DFT results

## SrRu2P2 (space group I4/mmm)
DFT-PBEsol results
compression modulus: 94 GPa